First-principles data

At the PBE0-D3(BJ)/SMD//B3LYP-D4 level, the aqueous cleavage of the Si-O bond of Si(OH)3-OSi(OH)3 (a cluster model of SiO2) by H3PO4 with H3O⁺ (3 further explicit waters, etchant at 1 mol/L, its parts already together, associative path) (remark: this method missed its lab check) shows an overall free-energy barrier ΔG‡ (25 °C, largest climb from the reactants or any earlier minimum) of 55.6 kJ mol⁻¹ and a per-bond log10 TST rate (rate in s⁻¹) for 1 M preassociated etchant at T = 25 °C of 3.0.
According to a mean-field microkinetic model on rev-vdW-DF2 (worse than guessing on published processes), thermal atomic layer deposition of CoSi2 from CoCl2 followed by Si2H6 on the Si-terminated CoSi2(111) surface (doses: 10 Pa for 2 s then 100 Pa for 10 s, with 5 s purges) (remark: this model missed its lab check; growth from the precursor alone may be false; some by-products' volatility is assumed; saturation is unsure, as dense layers rebuild the surface; the precursor would condense; the film may be impure; a dose's limit may be the assumed depth at some temperatures; near this end, growth may be false, as a reactant would probably just condense) has a lower limit of the ALD temperature window (scanned from 50 to 400 °C) of 125 °C.
According to LDA on r2SCAN+rVV10 geometries, the 180° wall between polar domains on the (11-20) plane of wurtzite ZnS (a-plane (armchair) inversion domain boundary, -2% basal-plane biaxial strain) (remark: not checked against measurements) has an E_DW of 245.2 mJ/m² and an E_a for one-step motion of the whole domain wall, per unit area of 174.7 mJ/m².
According to HSE06, a near-interface Si vacancy in a pseudomorphic Si0.5Ge0.5/Si(001) heterostructure (3.4 Å into Si from interface 1, 4-fold Si-coordinated site) (remark: one site in one model) has a total spin magnetisation in charge state -2 of 0.00 μ_B and a shortest Si-Si distance across the vacancy in charge state -2 of 2.62 angstrom.
At the ωB97M-V//ωB97X-D3(BJ) level, the gas-phase dissociation Mo(Me-amd)⁻ → Mo⁻ + Me-amd (Me-amd: N,N'-dimethylacetamidinato) (remark: not checked against measurements; a ground state's spin is unsure) shows an energy of dissociation at 0 K of 2.51 eV.
At the rev-vdW-DF2 level, adsorbed CH2C(C)CH on Ru(0001) with preadsorbed CN at 3.9 per nm² (1.02 nm² surface supercell) shows a shortest interfacial C–Ru bond, adsorbate C to surface Ru of 1.94 angstrom, a longest C–C bond in the adsorbed species of 1.49 angstrom and a longest C-H bond length in the adsorbate of 1.10 angstrom.
At the rev-vdW-DF2 level, Al(N(CH3)2)2(MeCp) adsorbed on Al/Sc-terminated Al3Sc(111) (remark: this method missed its lab check) shows an E_ads (negative if bound) of -2.19 eV and a ΔE_form (ref. Al(s), CH4(g), NH3(g), H2(g)) of 7.53 eV.
At the DD-r2SCAN level, Se_C in 4H-SiC (most stable configuration of each charge state) (remark: not checked against measurements) shows a (0/+1) thermodynamic transition level above the valence band edge of 2.90 eV, a pressure coefficient of ε(+1/0) − E_V of 6 meV/GPa and a pressure coefficient of the depth of the (+1/0) charge transition level below the conduction band edge of -3 meV/GPa.
At the r2SCAN+rVV10 with HSE06 band edges level, I_Se in 2H-WSe2 (remark: a further charge may be stable; this method missed its lab check) shows a highest stable defect charge state of 1 e and a lower limit of the stable charge states of 0.00 e.
At the r2SCAN level, F on O's site in amorphous InGaZnO4 (at an O site originally bonded to Ga at 1.85 Å, Zn at 2.05 Å, In at 2.16 Å, In at 2.55 Å, Fermi level at the conduction band minimum, against ½F2 and ½O2) (remark: a learned potential made the glass; not checked against measurements; one site in one model) shows an E^f (q = +1) of -1.05 eV.
According to harmonic transition-state theory on RPBE//rev-vdW-DF2, formation of cyclo[CCCH(O)CHCHCH]* and H* from cyclo[CCHCH(O)CHCHCH]* on the Mo(110) facet has a log10(k_1/s⁻¹), forward step, T = 200 °C of 2.2, a log10(k_1/s⁻¹), forward step, T = 300 °C of 4.2, a log10(k_1/s⁻¹), forward step, T = 400 °C of 5.6 and a log10 of the reverse reaction rate per site in s⁻¹ at unit coverages and 300 °C of 3.0.
At the HSE06 on r2SCAN+rVV10 geometries level, layered h-AlN (constrained to planar sheets) (relaxed lattice, no epitaxial constraint) (remark: not checked against measurements) shows a VBM position with the wurtzite VBM as zero, anion-aligned of 1.19 eV and a conduction band minimum relative to that of the wurtzite phase, anion-aligned of 0.33 eV.
At the PBEsol level, F migration by the vacancy mechanism in β-Ga2O3 (C2/m) (path: the lowest for long-range travel along one line, on O's site, paired with a vacancy of O, charge +1) (remark: not checked against measurements) shows a migration energy of 2.78 eV.
According to HISS, N on O's site in amorphous In-Ga oxide (In:Ga = 2:1) (at an O site originally bonded to In at 2.08 Å, In at 2.14 Å, In at 2.15 Å, In at 2.40 Å) (remark: a learned potential made the glass; not checked against measurements, and a related check on crystals missed; a single hole may be bound too weakly; one site in one model) has a (0/+1) thermodynamic transition level below the conduction band edge of 1.94 eV, a (-1/0) thermodynamic transition level below the conduction band edge of 0.87 eV, a (0/+1) thermodynamic transition level above the valence band edge of 1.55 eV and a (-1/0) thermodynamic transition level above the valence band edge of 2.62 eV.
At the PBE0-D3(BJ)//ωB97X-D3(BJ) level, the removal of PF3 from gaseous IrH(PF3) to leave IrH (remark: not checked against measurements; includes a large, rough spin-orbit shift) shows a bond dissociation energy at 0 K of 2.29 eV.
According to HSE06-D3(BJ)//r2SCAN+rVV10, the etch step (*Si)(*SiH)SiF2 + HF(g) → (*Si)SiF3 + *SiH2 (HF breaking the Si-Si chain bond; once the site has reacted with 1 HF) on Si(110), with one H on each top Si atom (1.25 nm² cell) (remark: r2SCAN+rVV10 missed its lab check on barriers) has an activation barrier relative to the adsorbed reactants of 1.41 eV, a TS energy relative to isolated reactants of 1.16 eV and a reverse barrier of 1.72 eV.
At the transition-state theory on rev-vdW-DF2//r2SCAN+rVV10 level, the reaction O-H* + GeH4 → O-GeH3* + H2 on SiO2 (amorphous, dried, strained exposed Si, 1.4 free OH/nm²) (cell footprint 1.45 nm², gas pressure set to 10 Pa) (remark: this method missed its lab check on sticking probabilities; one patch of a glass that a learned potential made; the slab has a lower form; with estimated vibrations) shows a common logarithm of the forward reaction rate coefficient (per second, from the adsorbed state) at 250 °C of -5.7.
At the ωB97M-V//ωB97X-D3(BJ) level, the gas-phase dissociative electron attachment e⁻ + ZrF4(OMe2) → ZrF3(OMe2) + F⁻ (remark: not checked against measurements) shows a thermochemical reaction threshold ΔE(0 K) of 3.44 eV.
According to PBE0-D3(BJ), the gas-phase reaction Ga(NMe2)2 → Ga(NMe2) + NMe2 has a Ga-N bond distance to the departing ligand in the reactant complex of 1.852 angstrom, a cumulative Wiberg-Mayer bond order of the leaving ligand to the remaining fragment of 1.00, a relaxed force constant of the bond that breaks of 195 N/m, a sum of Bader atomic charges over the leaving ligand in the reactant of -0.51 e and an unrelaxed electronic dissociation energy of 116 kJ mol⁻¹.
At the ωB97M-V//ωB97X-D3(BJ) level, gas-phase fragmentation of the IrFCl3⁻ anion to IrFCl2⁻ and atomic chlorine (remark: not checked against measurements) shows an energy of dissociation at 0 K of 3.55 eV.
At the LAK on r2SCAN geometries level, an In atom (neighbours O at 2.11, 2.18, 2.23, 2.23, 2.27 and 2.27 Å; nearest metal In at 3.15 Å; 4.1 Å from the defect) at an O vacancy (charge +1; the missing O was bonded to 2 In, 1 Ga and 1 Zn; nearest metals Ga at 1.8 Å, In at 2.3 Å, In at 2.4 Å, Zn at 2.5 Å and Ga at 3.2 Å) in amorphous multicomponent oxide with In, Ga and Zn cations in a mole ratio of 2:1:3 (remark: a learned potential made the glass; it may ionize in a larger cell; this form is never the stable one in HSE06) shows a spin-up minus spin-down s-electron count in the atomic PAW sphere of 0.005 electrons, an α minus β p-electron population in the atom's PAW sphere of 0.000 electrons and a l = 2 spin population in the atom's PAW augmentation sphere of 0.000 electrons.
According to r2SCAN, an O atom (bonded to 1 In, 1 Ga and 2 Zn; 3.08 Å from the defect) at interstitial H (charge -1; as a hydroxyl; nearest metals Zn at 2.3 Å, Zn at 2.5 Å, In at 2.5 Å, In at 2.8 Å and Ga at 3.0 Å) in amorphous multicomponent oxide with In, Ga and Zn cations in a mole ratio of 3:1:1 (remark: not checked against measurements; a learned potential made the glass; metals trap two of the electrons, and in HSE06 such forms are almost never as stable as charge +1; includes a lasting rearrangement of the glass; without the cell's charged background, about 0.2 eV higher per unit of positive charge; with the core hole its sign may differ) has an initial-state ΔBE(O 1s) vs. the O mean in the defect-free film of 0.76 eV and a change in the atom's initial-state O 1s binding energy on introducing the defect of -0.06 eV.
According to rev-vdW-DF2//r2SCAN+rVV10, the etch step (*Ge)2GeCl2 → the surface without it + GeCl2(g) (GeCl2 leaving; once the site has reacted with 1 HCl) on Ge(111), with one Cl on each top Ge atom (1.25 nm² cell) (remark: not checked against measurements; includes the strain of a crowded layer) has a ΔE to the adsorbed final state, prior to desorption of 0.07 eV.
At the PBEsol on r2SCAN geometries level, the model's 3 O atoms bonded to one Hf and one Ti in the amorphous HfO2 in a stack of TiN(001)/a-HfO2/TiN(001) (+5.2 O/nm²) (remark: atoms' shifts narrowly missed their lab check; one small model of the interface; the stack has a lower, rebuilt form; the shift's zero is unsure by a few tenths of an eV) shows a mean O 1s binding energy shift in the initial-state approximation, relative to the average binding energy in amorphous HfO2 at 3–5.5 Å from the metal of 0.18 eV, a lower end of the range of initial-state O 1s XPS shifts relative to the mean line 3 to 5.5 Å away from the metal in amorphous HfO2 of 0.11 eV and a maximum initial-state O 1s core-level shift relative to the mean line in amorphous HfO2 3 to 5.5 Å from the metal of 0.23 eV.
At the r2SCAN+rVV10 level, a Mo atom (in Cl3MoO; bonded to O and 3 Cl, and to 2 W of the surface) of the adsorbed product of the step MoOCl4 → MoOCl3* + Cl* on clean W(110) (adsorption density 0.88 nm⁻²) (remark: not fully relaxed in its magnetic state; the product may have lower forms) shows a molybdenum–oxygen bond length of 1.98 angstrom, a distance from Mo to its nearest bonded Cl neighbour of 2.52 angstrom, a d_max(Mo–Cl) of 2.56 angstrom, a shortest Mo–W bond length to the surface of 2.47 angstrom, a longest adsorbate–surface Mo–W bond of 2.54 angstrom and a vertical offset Δz from the highest non-H atom of the pre-adsorption surface of 2.0 angstrom.
At the BEEF-vdW on rescaled rev-vdW-DF2 geometries level, Cl in place of one Si atom 0.3 Å below the Ni/Si-terminated NiSi(111) surface (axes b < a < c, Cl relaxes off the site) (remark: the same calculation in rev-vdW-DF2 missed its lab check on pure metals) shows an energy to replace one silicon atom with chlorine, referred to gaseous HCl less half a molecule of H2 and to solid silicon of -0.04 eV and a seg. energy (ref. like site at depth 4.9 Å, negative favors this site) of -3.17 eV.
At the ωB97M(2) with measured sublimation enthalpies and rev-vdW-DF2's formation energy of the solid level, the reaction Ir(Me-amd)(CO)2(g) + SiH2Cl2(g) → IrSi(s) + 1/2 CH3CHNCH3(g) + 1/2 CH3NCCH2(g) + CH2NH(g) + 2 CO(g) + 2 HCl(g) (Me-amd: N,N'-dimethylacetamidinate) (remark: the same calculation in ωB97M-V missed its lab check) shows a ΔH_rxn(298 K) of 3.10 eV.
At the HISS level, interstitial H in non-crystalline Ga-Zn oxide of metal ratio Ga:Zn = 1:2 (number of atoms: 156, sample index: 3, Fermi level: CBM, reference: ½H2) (remark: a learned potential made the glass; not checked against measurements) shows a defect formation energy at the lowest-energy site, q = +1 of -0.83 eV and a formation energy at the most stable site in charge state -1 (hydride only at charge -1) of -0.21 eV.
At the HSE06 level, a vacancy of N in beta-Si3N4 (P63/m) (charge 0, spin 1/2, on the N site with 3 Si at a mean 1.73 Å, about Cs symmetry, nucleus: Si with 3 N at 1.73 to 1.74 Å, with the most spin) shows a N↑ − N↓ in the atom's Voronoi cell of 0.444 electrons, a site-projected net spin of s character (PAW sphere) of 0.086 electrons, a net p-electron spin within the atom's projector augmented-wave sphere of 0.141 electrons and a d contribution to the site's PAW-sphere spin magnetisation of 0.011 electrons.
At the B3LYP-D4/C-PCM level, the intermediate in the aqueous cleavage of the In-O bond of In(OH)2(H2O)-OGa(OH)2(H2O) (a cluster model of an oxide of In, Ga, Zn or Sn, such as IGZO or ITO) by HF with H3O⁺ (3 further explicit waters, etchant at 1 mol/L, its parts already together, a path on which the metal first binds the new group; at this point: with the bond whole and a new group other than water on the metal) shows a d(In–O) for the bond to the leaving group of 2.156 angstrom, a length of the new In-F bond of 2.043 angstrom and an angle between the newly formed bond and the leaving-group bond of 173 degrees.
At the scalar-relativistic r2SCAN level, the Ti + Mn system (two neutral atoms in free space) (lowest electronic state located, positive if the negative end points away from Mn) shows a dipole moment with the atoms 0.5 Å apart of -1.01 D, a dipole moment with the atoms 0.6 Å apart of -0.19 D, a dipole moment with the atoms 0.7 Å apart of -0.22 D, a dipole moment with the atoms 0.8 Å apart of -0.81 D, a dipole moment with the atoms 0.9 Å apart of -1.69 D and a dipole moment with the atoms 1 Å apart of -2.16 D.
At the PBEsol level, In/Ta co-substituted Pca2₁ ZrO2 (In on 12.5% of cation sites, Ta on 12.5% of cation sites) (no applied stress, random alloy modelled by one Zr24In4Ta4O64 SQS, single-domain, axis convention: 1 the longest axis, 3 parallel to P on the fluorite-referenced branch) (remark: not checked against measurements) shows a stress-form piezoelectric constant (e33) of -1.73 C m⁻², a stress-form piezoelectric constant (e31) of -2.37 C m⁻², a stress-form piezoelectric constant (e32) of -1.81 C m⁻², a stress-form piezoelectric constant (e15) of -0.35 C m⁻² and a stress-form piezoelectric constant (e24) of 0.71 C m⁻².